tetragonal Ni8IrCoNb2 [P-4m2, #115], 1 + 1 superlattice by PET-OMat-S (machine-learned potential) -> modulus of rigidity (Hill average) 109.2 GPa, VRH-averaged elastic modulus E 281.1 GPa, νH 0.287, polycrystalline longitudinal elastic wave velocity vl 5.954 km/s, speed of sound (shear waves, polycrystal) 3.254 km/s, elastic Debye temperature θD 469.8 K
IrGaSi [P2/m], 1 + 1 superlattice by r2SCAN -> ΔEf -0.43 eV atom⁻¹
monoclinic Ga2In2PN2Sb [C2, #5], 1 + 1 superlattice by r2SCAN -> atomic volume 19.2 Å³ per atom
Pb2Bi2S5, sheet, two layers, turned 180°, S over S by LDA -> electron affinity 5.53 eV
Hf2Fe7 [C2/m] by PET-OMat-S (machine-learned potential) -> elastic Debye temperature θD 324.2 K
Ge2SeTe, sheet, two layers, parallel, Se over Ge by HSEsol -> calculated bandgap energy 0.00 eV
rhombohedral NbTaK2O6 [R3m, #160], 2 + 2 superlattice by r2SCAN (remark: doubtful) -> harmonic average of the effective mass of holes over crystal directions 1.685 m0
orthorhombic PtRuV2 [Pmmm, #47], 1 + 1 superlattice by LDA -> atomic volume 13.2 Å³ per atom